{"formula": "LiSr₄Si₄N₈F", "sg": "P4nc", "xc": "DFT-r2SCAN", "Psp [μC cm⁻²]": 2.9, "ferroelectric switching barrier (upper bound) [meV per atom]": 2.4, "upper limit on the depth of the polar energy well [meV per atom]": 2.4, "upper bound on the ideal switching field [MV/cm]": 15.4, "energy of the nonpolar reference structure relative to the polar phase [meV per atom]": 2.4}
{"formula": "ordered SrTe₀.₅S₀.₅", "sg": "R3̄m", "case": "valence-band holes", "xc": "r2SCAN with spin–orbit coupling", "thermopower at 300 K for a doping level of 1e+18 cm⁻³ [uV/K]": 413, "thermopower at 300 K for a doping level of 1e+19 cm⁻³ [uV/K]": 224, "thermopower at 300 K for a doping level of 1e+20 cm⁻³ [uV/K]": 82, "thermopower at 300 K for a doping level of 1e+21 cm⁻³ [uV/K]": 33}
{"formula": "Ba₄FeTi₂O₁₀", "sg": "Cmce", "xc": "r2SCAN+U and HSE06", "static εr": 25.6}
{"formula": "triple perovskite barium cobalt tantalate", "case": "temp. 600 K", "xc": "r2SCAN+U", "phonon frequency below which 50% of the heat is carried [cm^-1]": 71, "phonon frequency below which 90% of the heat is carried [cm^-1]": 325}